Simulation summary

Q: What does DD-PBE0 on r²SCAN geometries give for one excess Ir atom in amorphous Si-rich silicon nitride (SiN) hydrogenated to 13 at.% H (lowest-energy site per supercell, averaged over supercells) (remark: not checked against measurements; the glass is a bond-switching model; a charge between them is left out, as it didn't stay on the guest)?
A: The transition level above valence band (+3/+1) is 0.61 eV.

Q: What does r²SCAN on HSE06 geometries give for a complex of an Al atom occupying an Y lattice site and a N atom occupying an O lattice site in cubic yttria in Ia-3, #206 (charge +2, spin 1/2, on the Y site with 6 O at a mean 2.28 Å, about C1 symmetry, nucleus: Y with 6 O at 2.19 to 2.54 Å, 3.47 Å from the atom with the most spin) (remark: the isotropic part lacks core polarization)?
A: The isotropic ⁸⁹Y hyperfine coupling a is -5.59 MHz and the axial ⁸⁹Y hyperfine coupling b (A∥ = a + 2b) is -0.86 MHz.

Task: estimate the r²SCAN+rVV10 result for polar orthorhombic (Pca21) Hf0.5Zr0.5O2 with Er on 6.25% of the cation sites and compensating vacancies on 1.56% of the O sites (clamped to the polar phase's (111) plane at +2% biaxial strain, in its own lowest orientation, one quasi-random Hf15Zr15Er2O63 cell) (remark: not checked against measurements).
Answer: shortest edge of the pseudocubic cell 5.098 Å, middle edge of the pseudocubic cell 5.124 Å and longest edge of the pseudocubic cell 5.301 Å

Task: estimate the rev-vdW-DF2 result for an ordered monolayer of the sulfonic acid C12H26O3S (R-SO3H → RSO3* + ½ H2, R = dodecyl) on bare Pt(111) (5 molecules per nm², 1 per cell) (remark: this kind of calculation missed its lab check; such changes were mostly too negative; includes a rearrangement of the surface).
Answer: change in work function on coating -2.48 eV

Task: estimate the ωB97X-D3(BJ) result for the gas-phase ligand exchange MoO2I2 + TiCl4 → MoO2ClI + TiCl3I.
Answer: Mo-Cl distance (new bond in the first product) 2.24 Å, Mo-Cl Mayer bond order (new bond in the first product) 1.00, Hirshfeld charge on the Mo in the first product 0.82 e, Ti-I distance (new bond in the second product) 2.50 Å, Ti-I Mayer bond order (new bond in the second product) 1.30 and Hirshfeld charge on the Ti in the second product 0.36 e

Q: What does harmonic transition-state theory on optB88-vdW//rev-vdW-DF2 give for hfacH* → hfac* + H* on Ir(100) (Hhfac: hexafluoroacetylacetone (enol), hfac: hexafluoroacetylacetonate) (remark: the same calculation in rev-vdW-DF2 missed its lab check on barriers)?
A: The log10 of the forward rate constant in s⁻¹ (200 °C) is 5.8, the log10 of the forward rate constant in s⁻¹ (300 °C) is 7.2, the log10 of the forward rate constant in s⁻¹ (400 °C) is 8.1, the log10 of the backward rate constant in s⁻¹ (300 °C, per site at unit coverages) is 4.5 and the log10 of the reaction probability per collision from the gas (300 °C) is 0.0.

Q: What does DD-r²SCAN + one-dimensional multiphonon theory with HSE06 coupling give for a Re atom occupying a Ti lattice site in rutile (titanium dioxide) (total magnetic moment 1 μB for q = +2 and 2 μB for q = +1, metastable configuration at q = +1) (remark: depends on the cell's size; the host also self-traps holes; depends on where the coupling is taken; such values missed their lab check badly, and real capture can be far faster)?
A: The direct multiphonon capture cross-section at 300 K (hole capture at charge +1) is 1.4e-19 cm².

Task: estimate the binary-encounter-Bethe (BEB) theory on G0W0 levels//ωB97X-D3(BJ) result for gaseous InMe2(dmp) (name: (3-dimethylaminopropyl)dimethylindium (DADI)) (remark: this method missed its lab check).
Answer: peak total electron-impact ionization cross section 28.7 Å²

Q: What does r²SCAN on HSE06 geometries give for a complex of a Hf atom occupying an Al lattice site and a vacant O site in theta-aluminum oxide (charge 0, spin 1/2, on the Al site with 6 O at a mean 1.93 Å and the O site with 3 Al at a mean 1.79 Å, about Cs symmetry, nucleus: Al with 3 O at 1.78 to 1.83 Å, 2.86 Å from the atom with the most spin, mean of 2 alike)?
A: The quadrupole coupling eQVzz/h of ²⁷Al is 5.71 MHz and the net spin on the atom (in its Voronoi cell) is 0.133 electrons.

Q: What does LDA give for polar orthorhombic (Pca21) Hf₀.₅Zr₀.₅O₂ with Y on 12.5% of the cation sites and W on 6.25% of the cation sites (fully relaxed, single Hf₁₃Zr₁₃Y₄W₂O₆₄ SQS) (remark: not checked against measurements)?
A: The calculated band gap (counting any defect levels) is 2.37 eV.

Q: What does r²SCAN+rVV10 give for the etch step H2O2(g) → H2O (near the surface, with no covalent bond to it) + O (on a further Ge and its neighbour Si), with the surface's Ge-Si parted (the first reaction of H2O2 near the Si-Si back bond of (*GeH)(*Si)2SiH) on H-terminated Si₀.₅Ge₀.₅(100)-(2×1) with one H per dimer atom (near the site: one Si that starts bonded to Si at 2.35, Ge at 2.38, Ge at 2.40 and Ge at 2.41 Å, 1.22 nm² cell) (remark: a structure isn't fully relaxed; one random arrangement of the alloy)?
A: The change in the cell's outward dipole (at the transition state, from the surface before the step) is 0.00 e Å and the Hirshfeld charge of the reacting Si atom (at the transition state) is 0.05 e.

Q: What does HSE06 on r²SCAN geometries give for substitutional C on the B site at a perfect screw dislocation in cubic boron nitride (BN) in F-43m, #216 (Burgers vector 1/2⟨110⟩, line along ⟨110⟩, lowest-energy core found, one defect per 10.2 Å of dislocation line) (remark: not checked against measurements)?
A: The most stable charge state (at the core, Fermi level at mid-gap) is -1 e, the most stable charge state (in the bulk, Fermi level at mid-gap) is 1 e, the transition level above the bulk valence band (+1/-1, at the core) is 2.81 eV and the transition level above the bulk valence band (+1/-1, in the bulk) is 5.14 eV.

Task: estimate the r²SCAN+rVV10 on rev-vdW-DF2 geometries result for an ordered monolayer of the phosphonic acid C12H24F3O3P (R-PO(OH)2 → RPO3H* + ½ H2, R = 12,12,12-trifluorododecyl) on bare Al(111) surface (molecules packed at 4.84 per nm², 1 to a cell) (remark: not checked against measurements; a thicker slab binds a little more weakly).
Answer: reaction energy per molecule (from the uncoated surface and the gas, negative if favourable) -3.48 eV

Q: What does GGA-PBEsol give for the band of the antisymmetric Ga-N stretch of NH bonded to three Ga (mixed with the Ga-O stretch of OH bonded to Ga; 11 modes per cell) on GaN(10-10) surface with each top-layer Ga capped by one OH and each top-layer N by one H (1.0 nm² per periodic cell) (remark: not checked against measurements; less sure, as it couples to atoms that were held)?
A: The infrared intensity (per cell, field normal to the surface) is 0.7 km/mol.

Task: estimate the HISS result for P on Si's site near the interface of SiO2 on Si0.75Ge0.25(001) strained to Si (3.5 Å from interface 1 on the Si₀.₇₅Ge₀.₂₅ side) (remark: one site in one model; shallow levels aren't counted).
Answer: stable charge across the gap of Si0.75Ge0.25 1 e

Task: estimate the HSE06 (partly with r²SCAN force constants) + T-matrix and Boltzmann transport result for an Al atom occupying a Zn lattice site in rhombohedral indium gallium zinc oxide (ZnInGaO₄) in R3m, #160 (ordered approximant, net defect charge +1 e, 1×10²⁶ defects/m³, e-ph scattering omitted) (remark: the same calculation in r2SCAN missed its lab check on dopants that give free carriers; the defect's scattering is probably a little low; the real, disordered material conducts heat much less well).
Answer: mean phonon-defect scattering rate from the force-constant change alone (0.5 THz) 0.0073 ns⁻¹, mean phonon-defect scattering rate from the force-constant change alone (1 THz) 0.13 ns⁻¹, mean phonon-defect scattering rate from the force-constant change alone (1.5 THz) 1.0 ns⁻¹ and mean phonon-defect scattering rate from the force-constant change alone (2 THz) 2.9 ns⁻¹

Q: What does HSE06 (relaxed in HSE06) give for an O vacancy in amorphous In-Ga-Sn-Zn oxide (In:Ga:Sn:Zn = 2:1:1:2) (mean over sites) (remark: a learned potential made the glass; not checked against measurements)?
A: The lowest single-hop barrier (charge +2, the vacancy moves) is 0.58 eV.

Q: What does ωB97X-D3(BJ) give for the gas-phase abstraction Ga(C2H5)3 + CH3 → Ga(CH3CH)(C2H5)2 + CH4?
A: The Hirshfeld charge on the Ga in the first product is 0.46 e, the C-H distance (new bond in the second product) is 1.10 Å, the C-H Mayer bond order (new bond in the second product) is 1.00 and the Hirshfeld charge on the C in the second product is -0.17 e.

Q: What does LAK on r²SCAN geometries give for an O atom (of a hydroxyl; neighbours Ga at 1.98 Å (which has 4 O), Zn at 2.25 Å (5 O), In at 2.29 Å (6 O); H at 0.975 Å; 0.97 Å from the defect) at interstitial H (charge +1; as a hydroxyl; nearest metals Ga at 2.4 Å, Zn at 2.6 Å, Zn at 2.7 Å, In at 2.7 Å and Ga at 3.0 Å) in amorphous 2:1:3 indium-gallium-zinc oxide (remark: such values missed their lab check; a learned potential made the glass)?
A: The quadrupole coupling C_Q of ¹⁷O is -6.55 MHz and the field-gradient asymmetry η is 0.68.

Q: What does PBE0-D4//rev-vdW-DF2 give for solid Ru(C15H19)2 (C15H19 has SMILES CC(C)c1c[c-](C(C)C)c2ccccc12) (molecular solid in P21/c, primitive cell of 4 formula units, assumed to pack like the corresponding iron compound) (remark: the same calculation in rev-vdW-DF2 missed its lab check on differences between like compounds)?
A: The static sublimation energy (no vibrations) is 124.3 kJ/mol, the sublimation enthalpy at 298 K (estimated as the static energy minus 2RT) is 119.3 kJ/mol and the D4 dispersion part of the static sublimation energy is 156.2 kJ/mol.

Task: estimate the collision-limit rate theory on r²SCAN-D4//ωB97X-D3(BJ) result for the gas-phase ligand exchange Co(tmeda)Cl2 + SiH3N(CH3)2 → Co(N(CH3)2)(tmeda)Cl + SiH3Cl (tmeda: tetramethylethylenediamine) (remark: not checked against measurements; no saddle was found, and the real rate may be far lower).
Answer: log10 of an upper bound on the rate constant in cm³ molecule⁻¹ s⁻¹ (100 °C, high-pressure limit) -21.0, log10 of an upper bound on the rate constant in cm³ molecule⁻¹ s⁻¹ (200 °C, high-pressure limit) -18.7, log10 of an upper bound on the rate constant in cm³ molecule⁻¹ s⁻¹ (300 °C, high-pressure limit) -17.2 and log10 of an upper bound on the rate constant in cm³ molecule⁻¹ s⁻¹ (400 °C, high-pressure limit) -16.2

Q: What does HISS give for N on C's site with added H near the interface of nitrided SiO2 on the polar faces of 4H-SiC (3.8 Å into the 4H-SiC from interface 1, the Si face, (0001), of 4H-SiC against nitrided SiO2) (remark: one site in one model; a metastable level in HSE06; its depth differs with its charge; the same calculation in HSE06 missed its lab check)?
A: The transition level above valence band of 4H-SiC (+2/+1) is 2.52 eV and the transition level above valence band of 4H-SiC (+1/0) is 1.13 eV.

Task: estimate the DD-r²SCAN result for a Sr atom occupying a Zr lattice site in m-zirconium dioxide (spin state with total moment 1 μB for defect charge -1 and 0 μB for defect charge -2) (remark: one charge is never the lowest (negative U); the host also self-traps holes; from an extrapolated curve; such barriers missed their lab check, and real ones can be far lower).
Answer: classical capture barrier from the configuration-coordinate curves (hole capture at charge -2) 0.00 eV and Marcus capture barrier (hole capture at charge -2) 0.00 eV

Q: What does r²SCAN on r²SCAN+rVV10 geometries give for the reaction Si-N + HBr → Si-Br + H-N of one molecule with one Si-N bond in Si₄O₅N₂ (amorphous) (for a single 1.75 Å bond selected for its low transition-state energy, attacked Si coordinated by 2 O and 2 N, leaving N by 3 Si at 115° and 129° to that bond) (remark: the same calculation in r2SCAN+rVV10 missed its lab check on reaction energies; a learned potential made the glass; the attacked bond doesn't fully break)?
A: The reaction energy (from the free gas and the empty glass, negative if favourable) is 0.11 eV.